Computed values

FrCuO2 (space group Cmcm, no. 63), (100) surface, slab thickness = 5.5 Å by HSE06 => calculated band gap 3.04 eV
KInTe2 (space group I4/mcm), (100) surface, 17.1 Å film by HSE06 => calculated band gap 2.05 eV
SrIn5 (space group P6/mmm), (10-10) surface, 17.9 Å film by HSE06 => calculated band gap 0.00 eV
Zr2BN (space group Cmcm, no. 63), (001) surface, slab thickness = 4.8 Å by HSE06 => calculated band gap 0.00 eV
IrInO4 (space group I4_1md, no. 109), (110) surface, slab thickness = 4.6 Å by optB88-vdW => calculated band gap 0.21 eV
BaIr2As2 (space group I4/mmm, no. 139), (100) surface, slab thickness = 8.1 Å by LDA => calculated band gap 0.00 eV
Pd5Ag4Zn (space group P4/mmm, no. 123), (110) surface, slab thickness = 8.0 Å by HSE12 => calculated band gap 0.00 eV
Bi3S4 (space group R-3m), sheet, 2 layers by optB86b-vdW => calculated band gap 0.00 eV
Hf2MoPd (space group P4/mmm, no. 123) by MS1 => calculated band gap 0.00 eV
Mg2Rh (space group I4/mmm, no. 139), (110) surface, slab thickness = 11.2 Å by HSE06 => calculated band gap 0.00 eV
As2S3 (space group C2/m, no. 12) by TPSSh => calculated band gap 1.40 eV [lab value: As2S3 (amorphous): optical gap 2.32 eV (298 K, Tauc gap)]
W4Mo3 (space group C2/m, no. 12), (110) surface, slab thickness = 4.3 Å by HSEsol => calculated band gap 0.00 eV
CsRbCuAuCl6 (space group I-4m2, no. 119) by r2SCAN => calculated band gap 0.41 eV
Ag4Al3 (space group C2/m), (110) surface, 8.3 Å film by OFR2 => calculated band gap 0.00 eV
BaMg2Ag4Zn (space group R-3m, no. 166), (11-20) surface, slab thickness = 9.2 Å by r2SCAN => calculated band gap 0.00 eV
Sc2Se (space group P6_3/mmc, no. 194) by PBEsol => calculated band gap 0.00 eV
TiMoSe4 (space group C2/m) by HSE06+D3(BJ) => calculated band gap 0.00 eV
TaAuAl (space group P4/nmm, no. 129), (001) surface, slab thickness = 8.7 Å by r2SCAN => calculated band gap 0.00 eV
Y4Zn3Al (space group R-3m), (10-10) surface, 5.8 Å film by PBEsol => calculated band gap 0.00 eV
BaPd2Ge (space group P6_3/mmc, no. 194), (11-20) surface, slab thickness = 8.8 Å by r2SCAN => calculated band gap 0.00 eV
MgLaNiAl, (110)-oriented film, ≈8-Å-thick layer with the outermost Al substituted by In, indices in the ordered crystal's lattice basis by HSE06 => calculated band gap 0.00 eV
Hg2Zn3Se5 (space group Imm2, no. 44), (100) surface, slab thickness = 8.2 Å by HSE06 => calculated band gap 2.05 eV
CaMg5Ag2 (space group Immm, no. 71), (100) surface, slab thickness = 5.4 Å by PBEsol => calculated band gap 0.00 eV
MnFeGe (space group Pnma, no. 62), (001) surface, slab thickness = 11.2 Å by HISS => calculated band gap 0.00 eV